Computed values

Crystal & Symmetry & System & Functional & Remark & ΔE$_{f}$ [eV] \\
\hline
tetragonal Ag5 Ca2 Zn2 & #123 & neutral silver monovacancy (next to 2 Zn), 36-atom supercell, referenced to the pure elements & HSE06 & doubtful: it includes the strain energy of another functional's geometry & 0.45 \\